Simulation summary

Within HSE, Heusler Ni2VAl (r2SCAN structure) (remark: the lattice has imaginary phonons at 295 K in one or more functionals) is found to have an average Fermi velocity of 4.54 ×10⁵ m/s.